Calculated properties

Compound, Case, Theory, Remark, "Minimum segregation energy over all sites, relative to a substitutional site in bulk Ru (negative if bound) [eV]"
Cu at the Σ7 (21-30)[0001] symmetric tilt grain boundary in hcp Ru, one solute atom per 0.61 nm², RPBE, the same calculation in r2SCAN missed its lab check, -0.62